orthorhombic beryllium silicon nitride (space group Pna2$_{1}$), uniaxially strained by -2.4% along [010], zero transverse strain / DFT (PBEsol) (remark: without LO-TO splitting) / highest Γ-point phonon frequency 950 1/cm
Y$_{3}$CuSe$_{6}$ (space group P$\bar{1}$), under uniaxial strain of +2% in the [001] direction / hybrid DFT (HSE06) / volume 25.4 Å³ per atom
Rb$_{2}$TaNbO$_{6}$ (space group Imm2) / DFT (r2SCAN) / enthalpy of formation -2.80 eV/atom
V$_{2}$Mn$_{3}$Au (space group P6$_{3}$/mmc) / DFT (r2SCAN) (remark: without LO-TO splitting) / highest Γ-point phonon frequency 378 1/cm
BeCu$_{2}$GeS$_{4}$ (space group I$\bar{4}$) / hybrid DFT (HSE06) / unit-cell parameter a 5.244 Å / unit-cell parameter c 10.06 Å / theoretical density 4.045 g cm⁻³ / mean nearest-neighbour distance 2.177 Å / shortest Be nearest-neighbour distance 2.111 Å / maximum distance from Be to its first-shell neighbors 2.111 Å
AgIn5 (space group Cmmm), -1.6% biaxial strain in the (100) plane / DFT (PBEsol) / volume 23.3 Å³ per atom
Hf$_{11}$Ru (space group Immm), (010) plane strained biaxially by -3.6% / rMS-RPBEl / electronic DOS in a window of about ±0.4 eV centered on the Fermi energy 1.070 states/eV per atom
TiMnSb (space group P4/nmm) / DFT-LDA (remark: doubtful: it includes the strain energy of another functional's geometry) / enthalpy of formation -0.36 eV/atom
Ag$_{5}$SbO$_{4}$Se (space group P4/nmm) / DFT (r2SCAN) (remark: doubtful: the gap is so narrow that the bands may be crossed or inverted) / calculated E$_{gap}$ 0.06 eV
Mg2Pb3S3Se2 (space group Imm2), at 4 GPa / hybrid DFT (HSE06) / calculated E$_{gap}$ 0.87 eV
thortveitite-type indium disilicate, under uniaxial strain of +2% in the [001] direction / HSE06@PBE / calculated E$_{gap}$ 4.63 eV
CrCo$_{2}$PdN (space group P4/mmm) / DFT-LDA / magnetic moment per atom 0.51 Bohr magnetons per atom